At the DFT-HSE06 level, Ba$_{2}$CaO$_{2}$Cl$_{2}$ [I4/mmm, No. 139] shows a calculated E$_{gap}$ of 4.64 eV.